Simulation summary

| compound | symmetry | system | experiment | theory | result |
|---|---|---|---|---|---|
| C17H10BrNO3 | P-1 | - | - | r²SCAN+rVV10 | formation energy per atom -0.09 eV/atom |
| Y2Ti2O7 | Cmc2_1 | - | Y2Ti2O7 (Fd-3m): formation enthalpy = -3874 kJ/mol (298 K) | r2SCAN | formation energy per atom -3.59 eV/atom |
| Fr2SeBr4 | I4/mmm | - | - | r²SCAN+rVV10 | conduction-band density-of-states effective mass 3.8 m_e; Nc at 300 K 1.8e+20 cm⁻³; E_CB2 − E_CB1 0.64 eV; effective mass (holes) 15 m_e; hole DOS effective mass 15 m_e; effective density of states at the valence band edge at 300 K 1.4e+21 cm⁻³ |
| Sr2NiPt3Sb4 | P-4m2 | - | - | r2SCAN | Re εr at 633 nm wavelength -3.0; Im(ε) at 633 nm 11 |
| CrPTeS3 | C2/m | - | - | r²SCAN+rVV10 | θCW 21 K |
| K2AuH | Cmcm | - | - | r²SCAN+rVV10 | formation energy per atom -0.25 eV/atom |
| YIn8 | I4/mmm | - | - | r2SCAN | Re εr at 633 nm wavelength -38; Im(ε) at 633 nm 24 |
| AgCuTiSe3 | P21/m | - | - | r2SCAN | electron effective mass along [010] 0.76 m_e; me* at 3° from [10−1] 3.1 m_e; me* at 2° from [101] 7.7 m_e |
| Sb3As2 | R-3m | Mössbauer hyperfine parameters of 121Sb | - | r²SCAN+rVV10 | ⟨δ⟩ relative to InSb -2.63 mm/s |
| RhCu5 | Cmmm | - | - | r2SCAN | electric field gradient Vzz at Rh -2.52 ×10²¹ V/m²; electric field gradient asymmetry η at the rhodium nucleus 0.22 |
| Nb4C3S | P6_3/mmc | - | - | r2SCAN | nearest-neighbour bond length d(Nb–C) 2.19 Å; nearest-neighbour bond length d(Nb–S) 2.60 Å |
| NbNi2TeSe2 | P21/m | - | - | r²SCAN+rVV10 | ⟨q_Bader⟩(Ni) 0.05 e; ⟨q_Bader⟩(Nb) 1.40 e; ⟨q_Bader⟩(Te) -0.36 e; ⟨q_Bader⟩(Se) -0.58 e |
| FeNiP4 | P2/m | - | - | r2SCAN | fractional change in magnetic moment per fractional change in volume 2.09; bulk modulus 156 GPa |
| UNi4Al | F-43m | - | - | r2SCAN | calculated fundamental gap including spin–orbit effects 0.00 eV |
| TaMo2Si6 | C222 | - | - | r2SCAN | shear modulus μ 165 GPa; E 394 GPa; Poisson's coefficient ν 0.19; mass density 7.31 g/cc; bulk modulus 211 GPa; universal elastic anisotropy (AU) 0.03 |
| LaAg5Se4 | Immm | - | - | r2SCAN | electric field gradient Vzz at La -2.77 ×10²¹ V/m²; electric field gradient asymmetry η at the lanthanum nucleus 0.98; absolute value of the nuclear quadrupole coupling constant of lanthanum 13.8 MHz; frequency of the uppermost La NQR line 2.65 MHz |